Relaxed structures from a DFT study of interstitial Mn at the Lomer edge dislocation in Si (Fd-3m)

They can include metastable forms and reference structures, such as a clean host or a free molecule. Learned potentials proposed many of the starting structures, and made any amorphous part.

The defect in the dipole's cell (MnSi560, charge +2, net moment 3.3 μB), relaxed in r2SCAN:
561
Lattice="19.118 -19.3038 -1.9265 19.1181 19.3038 1.9234 0 0 15.3992" pbc="T T T"
Si 19.214 -17.246 0
Si 21.226 -15.861 -0.001
Si 17.402 -15.84 -0.001
Si 15.894 -11.688 -0.002
Si 19.631 -11.739 -0.002
Si 23.473 -11.726 -0.002
Si 12.129 -11.563 -0.001
Si 25.452 -10.36 -0.002
Si 10.199 -10.296 -0.001
Si 14.053 -10.298 -0.001
Si 17.782 -10.324 -0.002
Si 21.553 -10.342 -0.002
Si 8.278 -6.475 0
Si 12.113 -6.475 -0.001
Si 15.819 -6.313 -0.002
Si 19.52 -6.196 -0.003
Si 23.389 -6.169 -0.003
Si 31.394 -6.104 -0.003
Si 27.368 -6.024 -0.002
Si 10.197 -5.236 0
Si 6.499 -5.022 0.001
Si 13.896 -5.022 -0.001
Si 17.569 -4.812 -0.002
Si 21.38 -4.802 -0.003
Si 25.274 -4.731 -0.002
Si 29.448 -4.687 -0.003
Si 33.412 -4.749 -0.002
Mn 28.4 -2.099 0
Si 9.001 -1.243 -0.001
Si 11.379 -1.243 0
Si 5.424 -0.761 0
Si 14.951 -0.761 -0.002
Si 1.565 -0.707 0
Si 18.801 -0.704 -0.002
Si 22.634 -0.665 -0.003
Si 35.944 -0.667 -0.003
Si 32.031 -0.552 -0.003
Si 26.386 -0.377 -0.004
Si 18.869 -18.588 1.926
Si 17.588 -14.486 1.924
Si 21.403 -14.491 1.924
Si 19.537 -13.105 1.923
Si 23.402 -13.128 1.923
Si 15.824 -13.004 1.92
Si 10.197 -9.017 1.924
Si 14.05 -9.015 1.924
Si 17.78 -8.988 1.923
Si 21.549 -8.953 1.923
Si 25.451 -8.924 1.921
Si 29.323 -8.92 1.922
Si 8.268 -7.748 1.925
Si 12.128 -7.749 1.924
Si 15.893 -7.624 1.924
Si 19.622 -7.562 1.923
Si 23.466 -7.565 1.924
Si 27.383 -7.474 1.921
Si 10.192 -3.993 1.925
Si 6.591 -3.723 1.926
Si 13.792 -3.724 1.924
Si 17.358 -3.459 1.923
Si 21.158 -3.438 1.924
Si 33.576 -3.364 1.928
Si 25.048 -3.338 1.915
Si 29.582 -3.199 1.901
Si 8.507 -2.475 1.925
Si 11.877 -2.474 1.925
Si 5.002 -2.093 1.926
Si 15.381 -2.091 1.924
Si 19.16 -2.044 1.924
Si 22.977 -2.008 1.926
Si 35.636 -2.019 1.925
Si 31.718 -1.914 1.922
Si 26.783 -1.758 1.892
Si 7.943 1.901 1.925
Si 12.437 1.901 1.925
Si 3.949 2.027 1.926
Si 16.43 2.027 1.926
Si 20.281 2.064 1.928
Si 34.538 2.1 1.925
Si 30.992 2.449 1.916
Si 27.62 2.469 1.922
Si 10.19 3.12 1.925
Si 14.33 3.35 1.926
Si 6.05 3.351 1.925
Si 18.272 3.444 1.926
Si 22.072 3.5 1.937
Si 25.697 3.72 1.92
Si 32.918 3.702 1.915
Si 29.314 3.98 1.914
Si 8.261 7.492 1.924
Si 12.134 7.488 1.924
Si 16.041 7.57 1.925
Si 19.877 7.569 1.926
Si 23.615 7.622 1.924
Si 27.383 7.742 1.922
Si 10.199 8.933 1.924
Si 14.064 8.933 1.924
Si 17.957 8.96 1.925
Si 21.727 8.984 1.925
Si 25.462 9.008 1.924
Si 23.695 12.99 1.924
Si 16.163 13.119 1.924
Si 20.005 13.103 1.924
Si 18.15 14.496 1.924
Si 21.949 14.489 1.924
Si 24.042 2.153 1.961
Si 21.226 -15.861 3.849
Si 17.401 -15.842 3.849
Si 15.893 -11.691 3.846
Si 19.632 -11.739 3.848
Si 23.474 -11.724 3.847
Si 12.128 -11.567 3.847
Si 25.453 -10.358 3.848
Si 10.2 -10.297 3.849
Si 14.052 -10.3 3.847
Si 17.781 -10.325 3.847
Si 21.552 -10.342 3.848
Si 12.113 -6.476 3.849
Si 15.819 -6.313 3.849
Si 19.519 -6.196 3.849
Si 23.388 -6.16 3.846
Si 27.348 -6.014 3.834
Si 31.302 -6.035 3.849
Si 13.895 -5.023 3.849
Si 17.569 -4.813 3.848
Si 21.38 -4.803 3.849
Si 25.274 -4.725 3.845
Si 14.959 -0.761 3.849
Si 12.832 0.552 3.85
Si 34.123 0.766 3.85
Si 28.126 1.245 3.846
Si 30.51 1.219 3.844
Si 10.193 4.58 3.85
Si 6.175 4.749 3.85
Si 25.611 5.019 3.847
Si 33.015 5.007 3.841
Si 29.315 5.224 3.843
Si 8.234 6.046 3.85
Si 23.683 6.309 3.848
Si 27.398 6.466 3.846
Si 31.236 6.462 3.844
Si 25.463 10.29 3.849
Si 20.34 17.255 3.85
Si 19.214 -17.246 3.85
Si 8.277 -6.474 3.85
Si 10.196 -5.237 3.85
Si 6.496 -5.022 3.851
Si 33.37 -4.744 3.855
Si 29.332 -4.572 3.859
Si 9.002 -1.242 3.85
Si 11.381 -1.243 3.85
Si 5.422 -0.761 3.851
Si 1.56 -0.706 3.852
Si 18.823 -0.704 3.851
Si 22.689 -0.657 3.855
Si 35.933 -0.665 3.852
Si 26.619 -0.495 3.874
Si 31.998 -0.549 3.854
Si 7.551 0.552 3.85
Si 3.616 0.674 3.851
Si 16.767 0.675 3.85
Si 20.634 0.72 3.851
Si 24.486 0.79 3.861
Si 14.211 4.746 3.851
Si 18.101 4.812 3.852
Si 21.906 4.839 3.863
Si 12.153 6.043 3.851
Si 16.105 6.171 3.852
Si 19.961 6.21 3.856
Si 17.97 10.345 3.852
Si 21.733 10.317 3.851
Si 14.084 10.355 3.858
Si 16.057 11.729 3.855
Si 19.892 11.74 3.851
Si 23.621 11.68 3.85
Si 12.164 11.8 3.866
Si 22.143 15.844 3.85
Si 18.342 15.862 3.851
Si 18.863 -18.59 5.774
Si 17.589 -14.486 5.773
Si 21.405 -14.49 5.773
Si 19.538 -13.105 5.773
Si 23.403 -13.126 5.773
Si 15.827 -13.002 5.773
Si 10.196 -9.018 5.774
Si 14.048 -9.017 5.773
Si 17.778 -8.99 5.773
Si 21.55 -8.951 5.772
Si 25.452 -8.918 5.77
Si 29.315 -8.912 5.77
Si 8.268 -7.749 5.775
Si 12.128 -7.75 5.774
Si 15.892 -7.626 5.773
Si 19.621 -7.564 5.773
Si 23.466 -7.561 5.772
Si 27.379 -7.462 5.768
Si 10.193 -3.991 5.774
Si 6.588 -3.721 5.776
Si 13.798 -3.722 5.774
Si 17.375 -3.457 5.772
Si 21.2 -3.432 5.773
Si 25.15 -3.333 5.772
Si 33.485 -3.343 5.775
Si 29.322 -3.09 5.771
Si 8.506 -2.474 5.775
Si 11.88 -2.475 5.775
Si 4.994 -2.094 5.776
Si 15.392 -2.093 5.773
Si 19.186 -2.047 5.773
Si 23.041 -2.015 5.773
Si 35.588 -2.019 5.774
Si 27.047 -1.89 5.767
Si 31.589 -1.897 5.774
Si 7.943 1.902 5.775
Si 12.44 1.901 5.775
Si 3.949 2.027 5.776
Si 16.436 2.026 5.775
Si 20.292 2.06 5.776
Si 24.084 2.114 5.784
Si 34.536 2.099 5.774
Si 27.626 2.474 5.774
Si 31.006 2.461 5.768
Si 10.191 3.12 5.775
Si 14.334 3.349 5.776
Si 6.05 3.351 5.775
Si 18.279 3.441 5.776
Si 22.102 3.472 5.778
Si 25.703 3.719 5.772
Si 32.926 3.71 5.769
Si 29.321 3.982 5.77
Si 8.26 7.494 5.774
Si 12.132 7.49 5.775
Si 16.042 7.569 5.779
Si 19.876 7.571 5.779
Si 23.618 7.62 5.773
Si 27.386 7.739 5.772
Si 10.197 8.937 5.775
Si 14.066 8.93 5.782
Si 17.957 8.961 5.779
Si 21.729 8.982 5.775
Si 25.465 9.006 5.774
Si 23.69 12.991 5.775
Si 16.136 13.13 5.779
Si 19.993 13.106 5.776
Si 18.133 14.497 5.777
Si 21.941 14.489 5.775
Si 19.214 -17.246 7.697
Si 21.227 -15.861 7.697
Si 17.401 -15.842 7.697
Si 15.892 -11.691 7.7
Si 19.632 -11.738 7.697
Si 23.475 -11.722 7.697
Si 12.128 -11.567 7.7
Si 25.454 -10.353 7.697
Si 10.2 -10.298 7.699
Si 14.051 -10.301 7.699
Si 17.781 -10.326 7.698
Si 21.553 -10.341 7.697
Si 8.276 -6.474 7.699
Si 12.113 -6.475 7.698
Si 15.821 -6.312 7.697
Si 19.522 -6.194 7.697
Si 23.391 -6.159 7.697
Si 27.351 -6.019 7.697
Si 31.284 -6.026 7.697
Si 10.195 -5.237 7.699
Si 6.495 -5.022 7.7
Si 13.896 -5.022 7.698
Si 17.573 -4.813 7.697
Si 21.386 -4.803 7.697
Si 25.283 -4.732 7.697
Si 33.351 -4.74 7.698
Si 29.317 -4.56 7.697
Si 9.003 -1.241 7.699
Si 11.382 -1.242 7.699
Si 5.42 -0.762 7.7
Si 14.964 -0.761 7.698
Si 1.555 -0.707 7.7
Si 18.833 -0.705 7.697
Si 22.708 -0.662 7.697
Si 35.921 -0.666 7.697
Si 26.655 -0.539 7.696
Si 31.978 -0.545 7.697
Si 7.55 0.551 7.699
Si 12.834 0.551 7.699
Si 3.614 0.673 7.7
Si 16.773 0.673 7.699
Si 20.647 0.714 7.698
Si 24.517 0.771 7.698
Si 34.112 0.765 7.697
Si 28.126 1.238 7.696
Si 30.508 1.233 7.697
Si 10.193 4.581 7.7
Si 6.175 4.75 7.699
Si 14.212 4.747 7.7
Si 18.105 4.81 7.7
Si 21.917 4.827 7.698
Si 25.611 5.019 7.697
Si 33.019 5.011 7.696
Si 29.32 5.226 7.696
Si 8.234 6.047 7.7
Si 12.152 6.044 7.7
Si 16.107 6.169 7.702
Si 19.968 6.201 7.7
Si 23.684 6.308 7.698
Si 27.4 6.464 7.697
Si 31.239 6.464 7.697
Si 21.732 10.318 7.7
Si 25.463 10.29 7.698
Si 14.067 10.373 7.7
Si 17.963 10.35 7.701
Si 16.049 11.734 7.703
Si 19.889 11.74 7.7
Si 23.62 11.679 7.699
Si 12.141 11.825 7.703
Si 22.13 15.845 7.7
Si 18.309 15.868 7.7
Si 20.322 17.254 7.699
Si 18.869 -18.589 9.621
Si 17.588 -14.486 9.621
Si 21.404 -14.49 9.622
Si 19.537 -13.105 9.622
Si 23.402 -13.126 9.622
Si 15.824 -13.005 9.626
Si 10.196 -9.017 9.623
Si 14.049 -9.015 9.622
Si 17.78 -8.988 9.622
Si 21.55 -8.951 9.622
Si 25.452 -8.918 9.625
Si 29.316 -8.912 9.625
Si 8.267 -7.748 9.624
Si 12.128 -7.749 9.623
Si 15.893 -7.625 9.622
Si 19.622 -7.563 9.621
Si 23.466 -7.561 9.622
Si 27.38 -7.463 9.626
Si 10.193 -3.992 9.624
Si 6.588 -3.722 9.624
Si 13.798 -3.722 9.622
Si 17.375 -3.457 9.621
Si 21.2 -3.432 9.621
Si 25.15 -3.333 9.621
Si 33.485 -3.343 9.62
Si 29.323 -3.091 9.624
Si 8.506 -2.475 9.624
Si 11.88 -2.475 9.624
Si 4.994 -2.094 9.625
Si 15.392 -2.093 9.623
Si 19.186 -2.048 9.622
Si 23.041 -2.015 9.62
Si 35.588 -2.019 9.62
Si 27.047 -1.89 9.625
Si 31.589 -1.897 9.62
Si 7.943 1.901 9.624
Si 12.44 1.9 9.623
Si 3.949 2.027 9.624
Si 16.436 2.026 9.622
Si 20.293 2.059 9.619
Si 24.085 2.114 9.611
Si 34.536 2.099 9.619
Si 27.626 2.474 9.619
Si 31.006 2.461 9.625
Si 10.191 3.119 9.623
Si 14.334 3.348 9.623
Si 6.05 3.351 9.624
Si 18.281 3.439 9.623
Si 22.102 3.471 9.619
Si 25.704 3.718 9.622
Si 32.927 3.71 9.623
Si 29.321 3.982 9.623
Si 8.259 7.497 9.624
Si 12.129 7.494 9.624
Si 16.037 7.574 9.623
Si 19.875 7.571 9.62
Si 23.617 7.62 9.622
Si 27.386 7.739 9.622
Si 10.194 8.942 9.624
Si 14.059 8.939 9.624
Si 17.956 8.96 9.622
Si 21.729 8.982 9.624
Si 25.464 9.006 9.623
Si 23.688 12.992 9.623
Si 16.124 13.137 9.624
Si 19.988 13.108 9.624
Si 18.125 14.498 9.624
Si 21.937 14.489 9.624
Si 19.214 -17.246 11.547
Si 21.227 -15.861 11.547
Si 17.402 -15.84 11.546
Si 15.894 -11.688 11.548
Si 19.631 -11.739 11.547
Si 23.474 -11.724 11.547
Si 12.129 -11.564 11.547
Si 25.453 -10.358 11.547
Si 10.199 -10.296 11.549
Si 14.053 -10.298 11.548
Si 17.782 -10.324 11.547
Si 21.552 -10.342 11.546
Si 8.276 -6.474 11.549
Si 12.113 -6.475 11.548
Si 15.819 -6.313 11.546
Si 19.519 -6.196 11.545
Si 23.388 -6.16 11.548
Si 31.302 -6.035 11.546
Si 10.195 -5.237 11.549
Si 6.496 -5.022 11.549
Si 13.895 -5.022 11.547
Si 17.57 -4.813 11.546
Si 21.38 -4.803 11.545
Si 25.274 -4.725 11.549
Si 33.37 -4.745 11.54
Si 29.332 -4.572 11.536
Si 9.002 -1.242 11.548
Si 11.381 -1.243 11.548
Si 5.422 -0.761 11.549
Si 14.96 -0.761 11.546
Si 1.56 -0.707 11.548
Si 18.824 -0.704 11.544
Si 22.69 -0.658 11.539
Si 35.933 -0.665 11.542
Si 26.621 -0.497 11.519
Si 31.998 -0.549 11.54
Si 7.551 0.552 11.549
Si 12.832 0.551 11.548
Si 3.616 0.674 11.549
Si 16.767 0.674 11.547
Si 20.635 0.719 11.545
Si 24.487 0.79 11.535
Si 34.123 0.766 11.544
Si 28.127 1.245 11.546
Si 30.511 1.219 11.55
Si 10.192 4.581 11.548
Si 6.175 4.75 11.548
Si 14.21 4.747 11.547
Si 18.102 4.811 11.545
Si 21.907 4.838 11.534
Si 25.611 5.019 11.547
Si 29.316 5.224 11.55
Si 8.234 6.047 11.548
Si 12.152 6.044 11.547
Si 16.105 6.169 11.545
Si 19.962 6.208 11.542
Si 23.683 6.308 11.548
Si 27.398 6.465 11.548
Si 31.236 6.462 11.549
Si 17.965 10.348 11.546
Si 21.731 10.318 11.547
Si 25.461 10.29 11.546
Si 14.067 10.372 11.547
Si 16.05 11.732 11.545
Si 19.888 11.74 11.547
Si 23.619 11.679 11.547
Si 12.141 11.825 11.545
Si 22.13 15.845 11.548
Si 18.309 15.868 11.548
Si 20.322 17.254 11.548
Si 27.348 -6.014 11.561
Si 33.015 5.006 11.552
Si 24.043 2.152 13.435
Si 18.875 -18.588 13.473
Si 17.588 -14.486 13.472
Si 21.403 -14.491 13.472
Si 19.537 -13.105 13.472
Si 23.401 -13.128 13.472
Si 15.826 -13.002 13.472
Si 10.196 -9.016 13.473
Si 14.049 -9.015 13.472
Si 17.78 -8.988 13.472
Si 21.549 -8.953 13.471
Si 25.452 -8.924 13.473
Si 29.323 -8.92 13.473
Si 8.267 -7.748 13.474
Si 12.128 -7.748 13.473
Si 15.893 -7.624 13.472
Si 19.623 -7.562 13.471
Si 23.466 -7.566 13.47
Si 27.383 -7.474 13.474
Si 10.192 -3.993 13.474
Si 6.591 -3.723 13.474
Si 13.792 -3.724 13.472
Si 17.358 -3.459 13.471
Si 21.159 -3.438 13.47
Si 33.576 -3.365 13.467
Si 25.05 -3.339 13.479
Si 29.579 -3.195 13.493
Si 8.507 -2.475 13.473
Si 11.877 -2.474 13.474
Si 5.002 -2.093 13.474
Si 15.381 -2.091 13.472
Si 19.16 -2.044 13.472
Si 22.978 -2.009 13.468
Si 35.636 -2.019 13.469
Si 31.717 -1.913 13.472
Si 26.785 -1.757 13.501
Si 7.943 1.901 13.473
Si 12.437 1.901 13.473
Si 3.949 2.027 13.474
Si 16.43 2.027 13.471
Si 20.281 2.064 13.467
Si 34.538 2.1 13.468
Si 30.992 2.449 13.478
Si 27.62 2.469 13.471
Si 10.19 3.12 13.473
Si 14.33 3.35 13.473
Si 6.05 3.351 13.473
Si 18.272 3.444 13.472
Si 22.073 3.499 13.46
Si 25.698 3.72 13.475
Si 32.917 3.701 13.478
Si 29.315 3.979 13.479
Si 8.26 7.493 13.474
Si 12.132 7.49 13.472
Si 16.042 7.568 13.47
Si 19.877 7.568 13.47
Si 23.615 7.622 13.471
Si 27.384 7.741 13.471
Si 10.197 8.936 13.472
Si 14.066 8.929 13.466
Si 17.958 8.958 13.471
Si 21.727 8.983 13.472
Si 25.462 9.007 13.472
Si 23.69 12.991 13.472
Si 16.136 13.129 13.469
Si 19.993 13.106 13.472
Si 18.133 14.496 13.471
Si 21.941 14.489 13.473
Si 7.551 0.552 15.399
Si 12.827 0.552 15.398
Si 3.619 0.674 15.399
Si 16.755 0.677 15.398
Si 20.604 0.725 15.398
Si 34.14 0.773 15.396
Si 24.33 0.886 15.398
Si 28.092 1.217 15.396
Si 30.501 1.189 15.397
Si 10.193 4.58 15.398
Si 6.175 4.748 15.399
Si 14.211 4.746 15.398
Si 18.101 4.812 15.398
Si 21.909 4.836 15.398
Si 25.605 5.023 15.397
Si 33.016 5.011 15.396
Si 29.316 5.233 15.396
Si 8.234 6.045 15.398
Si 12.153 6.043 15.398
Si 16.105 6.171 15.398
Si 19.962 6.207 15.398
Si 23.679 6.313 15.398
Si 27.395 6.468 15.397
Si 31.238 6.467 15.396
Si 17.97 10.344 15.396
Si 21.733 10.317 15.397
Si 25.462 10.29 15.397
Si 14.084 10.355 15.39
Si 16.058 11.729 15.393
Si 19.892 11.74 15.397
Si 23.621 11.68 15.398
Si 12.164 11.799 15.382
Si 22.143 15.843 15.398
Si 18.342 15.862 15.397
Si 20.34 17.255 15.397
